DFT results

compound  symmetry  system  functional  remark  net magnetic moment μ [μB per atom]
Ba2IrCuO6  I4/m, No. 87  -  N12  doubtful  0.3
HfFeIrGa(110) surface  F-43m, No. 216  6.5 Å thin film  HSE  -  0.5
Fe7Si  I4/mmm, No. 139  -  PBEsol+SOC  -  1.7
tetragonal double perovskite barium holmium tantalate(100) surface  -  5.9 Å thin film  HSE  -  0.4
ordered Cr2Mo0.5W0.5S2Se4  Cm, No. 8  -  r²SCAN+rVV10  -  0.4
HfFePtAl(110) surface  F-43m, No. 216  10.9 Å thin film  mBEEF  -  0.4
Cu2MnSiS4(100) surface  I-42m, No. 121  7.9 Å thin film  HSE  -  0.6
VSn2S4Se2  C2/m, No. 12  two-dimensional structure, 2-layer stack  BEEF-vdW  -  0.1
PtNi3(11-20) surface  R-3m, No. 166  7.8 Å thin film  BEEF-vdW  -  0.6
MnCo3Al4  P4/mmm  (110) surface, 4.0 Å film  PBEsol+SOC  -  0.5
Fe2NiAs  I4/mmm  (100) surface, 7.0 Å film  TM  -  1.5
FeCo4Ni4(001) surface  I4/mmm, No. 139  6.9 Å thin film  r²SCAN+rVV10  -  1.5
CeCuOTe  P4/nmm  (100) surface, 8.1 Å film  HSEsol  -  0.2
CoPtPdNi  I-4m2  (100) surface, 7.5 Å film  r²SCAN  -  1.0
CoPt3(11-20) surface  R-3m, No. 166  5.4 Å thin film  HSE  -  0.9
Ti8Co3Ni  C2/m, No. 12  -  GGA-PBEsol  doubtful: it relaxed to a cell whose proportions differ from the given one's by over 8%  0.0